r2SCAN-L predicts that AuAg (space group Pmmn) has a formation energy of -0.05 eV/atom. Experimentally, Ag0.5Au0.5 (alloy, Fm-3m) has a formation enthalpy of -0.95 kcal/mol (solid solution). HSE06 predicts that CoNi2Al (space group R-3m) has a formation energy of -0.16 eV/atom. r2SCAN+rVV10 gives Fe2Al (space group I4/mcm) a formation energy of 0.12 eV/atom. MACE-MPA-0 (machine-learned potential) gives In2SeBr4 (space group I4/mmm) a formation energy of -0.59 eV/atom. r²SCAN gives Sc2MnNbO7 (space group Cm) a formation energy of -3.10 eV/atom. SevenNet-0 (machine-learned potential) predicts that ZrNbW2C2 (space group Pm) has a formation energy of -0.37 eV/atom. PBEsol gives Al5N2As3 (space group R3m) a formation energy of -0.43 eV/atom. MS1 predicts that MnPtBr6 (space group R-3) (remark: doubtful: it includes the strain energy of another functional's geometry) has a formation energy of -0.53 eV/atom. r2SCAN-L predicts that HfV3C2N2 (space group P3m1) (remark: doubtful: it includes the strain energy of another functional's geometry) has a formation energy of -0.74 eV/atom. PBEsol predicts that Sr2Sn4SbAs3 (space group Cm) has a formation energy of -0.53 eV/atom. PET-OMat-S (machine-learned potential) gives Ir2CuSn (space group Fm-3m) a formation energy of -0.01 eV/atom. r²SCAN predicts that Ga3AlN2As2 (space group Cm) has a formation energy of -0.31 eV/atom. r²SCAN gives Hf8Rh2AgAu (space group I4/mmm) a formation energy of -0.47 eV/atom. LDA predicts that Sr2Mg2HfScPt4 (space group C222) has a formation energy of -0.86 eV/atom. LAK gives BeZn3Se4 (space group I-42m) (remark: doubtful: it includes the strain energy of another functional's geometry) a formation energy of -0.88 eV/atom. r2SCAN+rVV10 gives PtSnSeS2 (space group C2/m) a formation energy of -0.45 eV/atom.